Q: What does ωB97M-V//ωB97X-D3(BJ) give for the gas-phase dissociative electron attachment e⁻ + Se(SiMe3)2 → Se(SiMe3) + SiMe3⁻ (remark: not checked against measurements)?
A: The thermochemical threshold energy at 0 K is 2.67 eV.

Q: What does HSE06 at r2SCAN's lattice give for $\mathrm{C_{Si}}$–$\mathrm{C_{Si}}$ in α-quartz silicon(IV) oxide (charge state +1, C1 symmetry)?
A: The bond length C-O (the shortest at the defect) is 1.198 Å and the mean distance from C to 3 O neighbours (for the defect's C with the longer distance to its nearest O) is 1.273 Å.

Q: What does transition-state theory on rev-vdW-DF2//r2SCAN+rVV10 give for the reaction Sn (second layer) + Ge (top layer) → Sn (top layer) + Ge (second layer) (direct exchange between the top two layers; the two bonded atoms swap places directly, with no adatom or vacancy to help) on clean Si(001)-(2×1) with its surface layer replaced by Ge (surface cell area 2.36 nm²) (remark: not checked against measurements; a bare dimer is flat rather than buckled in some state; its electronic state is in doubt)?
A: The log10 of the rate constant of crossing the barrier in s⁻¹ (400 °C) is 6.6, the log10 of the rate constant of crossing the barrier in s⁻¹ (600 °C) is 8.2, the log10 of the rate constant of crossing the barrier in s⁻¹ (800 °C) is 9.1 and the log10 of the rate constant of crossing the barrier in s⁻¹ (1000 °C) is 9.8.

Q: What does transition-state theory on optB88-vdW//r2SCAN+rVV10 (no better than guessing on published processes) give for the initial uptake of tricarbonyl(trimethylenemethane)ruthenium after the inhibitor acetic acid (100 Pa; a full layer wherever it stays) on clean Ru(0001) vs. hydroxylated m-ZrO$_2$($\bar{1}$11) with 4.5 bridging OH/nm² (p$_{precursor}$ = 10 Pa) (remark: r2SCAN+rVV10 missed its lab check on sticking probabilities; first steps on ideal surfaces, not a film's selectivity; this approach missed its lab check on selectivity; uptake on Ru(0001) is rough; uptake on ZrO2 may be too low)?
A: The log10 of the uptake rate on Ru(0001) over that on ZrO2 (150 °C) is -7.2, the log10 of the uptake rate on Ru(0001) over that on ZrO2 (250 °C) is -5.9 and the log10 of the uptake rate on Ru(0001) over that on ZrO2 (350 °C) is -5.0.

Task: estimate the detailed balance with unit sticking on rev-vdW-DF2 result for Al/Ir-terminated IrAl(110) with adsorbed AlHF$_2$ (remark: this method missed its lab check on binding energies; a bond is so stretched that an adsorbate may be little more than its pieces).
Answer: log10 of the desorption rate constant in s⁻¹ (200 °C) -14.5, log10 of the desorption rate constant in s⁻¹ (300 °C) -9.0 and log10 of the desorption rate constant in s⁻¹ (400 °C) -5.2

Q: What does HSE06-D3(BJ)//r2SCAN+rVV10 give for the etch step (*Si)2(*SiH)Si(OH) + HBr(g) → (*Si)(*SiH)SiBr(OH) + *SiH (HBr breaking the Si-Si back bond) on OH/H-terminated Si(100)-(2×1), one OH and one H per dimer, with the OH groups all on one side of the row (surface unit cell of 1.18 nm²) (remark: not checked against measurements)?
A: The adsorption energy before reaction (negative if bound) is -0.51 eV and the reaction energy (from the separated reactants to the product) is -0.58 eV.

Task: estimate the r2SCAN+rVV10 result for the COS adsorption complex on Si$_{0.5}$Ge$_{0.5}$(100)-(2x1) at an hydrogen coverage of one atom per dimer atom (molecular adsorption, coverage 0.82 nm⁻²) (remark: not checked against measurements; one random arrangement of the alloy).
Answer: adsorption energy (negative if bound) -0.21 eV

Task: estimate the LAK on r2SCAN geometries result for an O atom (bonded to 2 In, 1 Ga and 1 Zn; 2.87 Å from the defect) at an O vacancy holding two H (charge 0; as two H on metals; the missing O was bonded to 2 In and 1 Ga; nearest metals Ga at 1.9 Å, In at 2.0 Å, In at 2.5 Å, Zn at 3.1 Å and Ga at 3.4 Å) in amorphous InGaZnO$_4$ cooled from the melt at 3 K/ps (remark: such values missed their lab check; a learned potential made the glass; the sign means little, as η is near 1).
Answer: quadrupole coupling C_Q of ¹⁷O 2.25 MHz

Task: estimate the scalar-relativistic r2SCAN result for a two-atom system of uncharged F and Si in free space (lowest electronic state found, relative to the separated-atom limit) (remark: not checked against measurements).
Answer: interaction energy (0.1 Å apart) 9480.8 eV, interaction energy (0.125 Å apart) 6659.6 eV, interaction energy (0.15 Å apart) 4926.5 eV, interaction energy (0.2 Å apart) 2962.7 eV, interaction energy (0.25 Å apart) 1894.9 eV and interaction energy (0.3 Å apart) 1255.6 eV

Task: estimate the PBEsol result for Ba$_3$Ge$_5$ [#63] (r2SCAN-relaxed structure, b < a < c).
Answer: product ρλ of resistivity and mean free path (constant mean free path, along a) 40.2 ×10⁻¹⁶ Ω m², product ρλ of resistivity and mean free path (constant mean free path, along b) 38.0 ×10⁻¹⁶ Ω m², product ρλ of resistivity and mean free path (constant mean free path, along c) 32.1 ×10⁻¹⁶ Ω m² and product ρλ of resistivity and mean free path (constant mean free path, from the conductivity's mean over directions) 36.5 ×10⁻¹⁶ Ω m²

Task: estimate the HSE06 on r2SCAN geometries result for an O atom (bonded to 3 In and 1 Ga; 3.63 Å from the defect) at interstitial H (charge -1; as a hydroxyl; nearest metals Zn at 2.5 Å, In at 2.7 Å, In at 2.8 Å, Ga at 2.9 Å and Zn at 2.9 Å) in amorphous InGaZnO_x (In/Ga/Zn molar ratio 2/2/1) (remark: such values missed their lab check; a learned potential made the glass; it may ionize in a larger cell; metals trap two of the electrons, and in HSE06 such forms are almost never as stable as charge +1; includes a lasting rearrangement of the glass).
Answer: quadrupole coupling C_Q of ¹⁷O -3.04 MHz

Task: estimate the rev-vdW-DF2 result for CH3CH adsorbed on N-terminated ε-TaN(10-11).
Answer: shortest bond from adsorbate C to surface Ta 2.14 Å, shortest bond from adsorbate H to surface Ta 2.12 Å, longest C-H bond length within the adsorbate 1.14 Å and C-C bond length within the adsorbate 1.54 Å

Q: What does r2SCAN give for the Σ9 (221)[1$\bar{1}$0] STGB in fcc Ir (remark: not checked against measurements)?
A: The work of separation is 4.45 J/m².

Task: estimate the ωB97M-V//ωB97X-D3(BJ) result for the gas-phase dissociation TaCl4(NEtMe) → TaCl4 + NEtMe (remark: not checked against measurements).
Answer: bond dissociation energy at 0 K 3.17 eV

Task: estimate the DD-PBE0 on HSE06 geometries result for $\mathrm{V_{Ge}}$ in rutile germanium(IV) oxide [#136] (charge -1, spin 1/2, about Cs symmetry, nucleus: Ge with 6 O at 1.77 to 1.96 Å, 3.48 Å from the atom with the most spin, mean of 2 alike) (remark: the state is in doubt; the isotropic part lacks core polarization).
Answer: isotropic ⁷³Ge hyperfine coupling a -0.61 MHz and axial ⁷³Ge hyperfine coupling b (A∥ = a + 2b) -0.11 MHz

Q: What does HSE06 on r2SCAN geometries give for an O atom (bonded to 3 Ga; 3.61 Å from the defect) at an O vacancy holding one H (charge -1; as H on metal; the missing O was bonded to 3 Ga; nearest metals Ga at 1.1 Å, Ga at 1.6 Å, Ga at 2.5 Å, Ga at 3.1 Å and Ga at 3.4 Å) in a-Ga$_2$O$_3$ (remark: such values missed their lab check; a learned potential made the glass; metals trap two of the electrons, and in HSE06 such forms are almost never as stable as charge +1)?
A: The quadrupole coupling C_Q of ¹⁷O is 5.22 MHz.

Task: estimate the HSE06-D3(BJ)//r2SCAN+rVV10 result for the reaction N-H* + MoCl5 → N-MoCl4* + HCl at a full inhibitor layer of CF3C2H4SH (bound by CF3C2H4SH + NH2* → C3H4SF3* + NH3; 3.4 per nm²), less one molecule per cell, on amorphous Si$_3$N$_4$ with surface densities of 4.3 NH$_2$ and 4.3 NH per nm² (1.16 nm² surface unit cell) (remark: not checked against measurements; from a constrained structure, not a true saddle; its edge-sharing tetrahedra may be unusually reactive; one patch of a glass that a learned potential made; the reference layer relaxed to a lower form; the slab has a lower form).
Answer: transition-state energy (relative to the separated reactants) -0.35 eV, activation barrier (from the adsorbed state) 0.81 eV and shift of the transition-state energy by the inhibitor (inhibited less uninhibited surface, each at its best site) 0.92 eV

Q: What does LAK ΔSCF on r2SCAN geometries give for a metal with a share of the trapped electrons at an O vacancy holding one H (charge -1; with two electrons trapped on metals) in amorphous In-Ga-Zn oxide (In:Ga:Zn = 1:1:2) (remark: not checked against measurements; a learned potential made the glass; most sites may ionize in a larger cell; most sites include a lasting rearrangement of the glass; most sites are probably less stable than at charge +1)?
A: The scatter (1σ) of the core-level In 3d binding-energy shift (over 14 sites where that is In) is 0.25 eV.

Q: What does r2SCAN+rVV10 give for the reaction Si-N + HF → Si-F + H-N of one molecule with one Si-N bond in Si$_{40}$O$_{40}$N$_{18}$C$_{10}$H$_{14}$ model of amorphous SiOCN with 11 at.% hydrogen (at one 1.75 Å bond picked for a low product, with the attacked Si bonded to 2 O and 2 N, and the leaving N to 3 Si at angles of 125° and 126° to the bond, with the molecule beside it, before it reacts) (remark: the glass is a bond-switching model)?
A: The Bader charge of the attacked Si is 3.17 e, the Bader charge of the leaving N is -2.26 e, the Bader charge of the molecule's F is -0.78 e and the Bader charge of the transferred H is 0.71 e.

Q: What does r2SCAN give for As on Ga's site in CuAu-I ordered InGaAs2 [P-4m2] (In and Ga in alternate (001) planes (the real alloy is mostly random), charge 0)?
A: The Bader charge of As (one atom 0.0 Å from the defect's centre) is 0.25 e, the Bader charge of As (mean over 4 atoms 2.6 Å from the defect's centre) is -0.58 e, the Bader charge of In (mean over 2 atoms 4.1 Å from the defect's centre) is 0.70 e, the Bader charge of Ga (mean over 2 atoms 4.2 Å from the defect's centre) is 0.68 e, the Bader charge of In (mean over 6 atoms 4.2 Å from the defect's centre) is 0.70 e and the Bader charge of Ga (mean over 2 atoms 4.3 Å from the defect's centre) is 0.67 e.

Q: What does rev-vdW-DF2 give for the Ni(CH$_2$CHCH$_2$)(CH$_2$CHCH) adsorbate on Ni(111) (remark: this method missed its lab check)?
A: The formation energy (against Ni(s), CH4(g) and H2(g)) is 5.30 eV.

Task: estimate the HSE06 + Boltzmann transport with a constant mean free path result for ZrGeTe [P4/nmm] (r2SCAN structure) (remark: the same calculation in r2SCAN missed its lab check; so anisotropic that a polycrystal's value can lie far from the mean).
Answer: ordinary weak-field Hall coefficient at 295 K (negative if electron-like) (field along a) -20.7 ×10⁻¹⁰ m³/C, ordinary weak-field Hall coefficient at 295 K (negative if electron-like) (field along c) 1.71 ×10⁻¹⁰ m³/C and ordinary weak-field Hall coefficient at 295 K (negative if electron-like) (averaged over directions) -13.2 ×10⁻¹⁰ m³/C

Q: What does HSE06 give for an O vacancy (charge +1; the missing O was bonded to 2 In, 1 Ga and 1 Zn; nearest metals In at 2.1 Å, Zn at 2.3 Å, In at 2.6 Å, In at 3.2 Å and Ga at 3.2 Å) in amorphous InGaZnO_x (In/Ga/Zn molar ratio 5/1/3) (remark: not checked against measurements; a learned potential made the glass; it may ionize in a larger cell)?
A: The energy relative to the mean of the two neighbouring charge states (positive if this form is never stable) is 0.94 eV.

Task: estimate the a collision-limit estimate on ωB97M-V//PBE0-D3(BJ) result for the gas-phase reaction TiF4(NMe3) → TiF4 + NMe3 (remark: not checked against measurements).
Answer: log10 of an upper bound on the high-pressure rate constant in s⁻¹ (200 °C) 8.3, log10 of an upper bound on the high-pressure rate constant in s⁻¹ (300 °C) 10.0 and log10 of an upper bound on the high-pressure rate constant in s⁻¹ (400 °C) 11.2

Q: What does HSE06 + Boltzmann transport with a constant mean free path give for MnP-type tungsten monophosphide (r2SCAN-relaxed structure, b < a < c) (remark: the same calculation in r2SCAN missed its lab check; so anisotropic that a polycrystal's value can lie far from the mean)?
A: The ordinary weak-field Hall coefficient at 295 K (negative if electron-like) (field along a) is -3.05 ×10⁻¹⁰ m³/C, the ordinary weak-field Hall coefficient at 295 K (negative if electron-like) (field along b) is -6.58 ×10⁻¹⁰ m³/C, the ordinary weak-field Hall coefficient at 295 K (negative if electron-like) (field along c) is 3.17 ×10⁻¹⁰ m³/C and the ordinary weak-field Hall coefficient at 295 K (negative if electron-like) (averaged over directions) is -2.15 ×10⁻¹⁰ m³/C.

Q: What does ωB97M-V//PBE0-D3(BJ) give for the gas-phase reaction Co(EtCp)2 + H2O → Co(EtCp)(OH) + EtCpH (remark: not checked against measurements; a ground state's spin is unsure; the products need a change of spin; the barrier from the reactants' complex may be much higher)?
A: The activation enthalpy at 298 K (one step, from separated reactants) is 115.6 kJ/mol, the Gibbs energy of activation at 298 K and 1 bar (one step, from separated reactants) is 157 kJ/mol, the Gibbs energy of activation at 500 K and 1 bar (one step, from separated reactants) is 187 kJ/mol and the Gibbs energy of activation at 700 K and 1 bar (one step, from separated reactants) is 218 kJ/mol.

Task: estimate the rev-vdW-DF2 result for the reaction Mo((CH3)3CN)2(N(CH3)2)(NH2)* + H* → Mo((CH3)3CN)2(NH2)* + HN(CH3)2* on Mo/N-terminated β-Mo2N(001) (remark: this method puts whole depositions too far uphill; the program warned about an electronic state).
Answer: reaction energy (each species adsorbed separately) 0.72 eV

Q: What does r2SCAN + Boltzmann transport with a constant relaxation time give for Li2PtIn [F-43m] (r2SCAN structure) (remark: this method missed its lab check on Hall coefficients for a constant mean free path; the mean Hall coefficient's sign depends on the scattering that is assumed)?
A: The ordinary weak-field Hall coefficient at 295 K (negative if electron-like) is 0.833 ×10⁻¹⁰ m³/C.

Task: estimate the harmonic transition-state theory on RPBE//rev-vdW-DF2 result for the elementary step HI* + O* → OH* + I* on NiAl(110) with mixed Al/Ni termination (remark: no saddle, as the path falls straight to the products).
Answer: log10 of the forward rate constant in s⁻¹ (200 °C, per site at unit coverages) 10.7, log10 of the forward rate constant in s⁻¹ (300 °C, per site at unit coverages) 10.8, log10 of the forward rate constant in s⁻¹ (400 °C, per site at unit coverages) 10.9 and log10 of the backward rate constant in s⁻¹ (300 °C, per site at unit coverages) 3.5

Q: What does B2GP-PLYP-D3(BJ)//ωB97X-D3(BJ) give for the gas-phase dissociative ionization e⁻ + nPrOH → nPr + OH⁺ + 2 e⁻ (parent molecule: 1-propanol) (remark: this method's mean absolute error is over its lab check's limit)?
A: The thermochemical threshold energy at 0 K is 16.81 eV.

Task: estimate the r2SCAN result for Cl-for-Co substitution at the CSL interface of B20 CoSi(001) and TiN(111) (N-terminated) (substituting on the most open Co site, one solute atom per 1.15 nm², matched at 6:15 surface cells, rotated by 0°, TiN strained by 1.5% and -2.4%) (remark: not checked against measurements; an idealized interface, with no sites tried inside the TiN; may not be fully relaxed; the host has moments that may be an artifact; the interface was relaxed in a higher electronic state).
Answer: segregation energy from a substitutional site in bulk CoSi (negative if bound) -4.14 eV

Task: estimate the B2GP-PLYP-D3(BJ)//ωB97X-D3(BJ) result for the gas-phase dissociative ionization e⁻ + Ga(iPr)2 → Ga(iPr)⁺ + iPr + 2 e⁻ (remark: not checked against measurements).
Answer: thermochemical threshold energy at 0 K 8.09 eV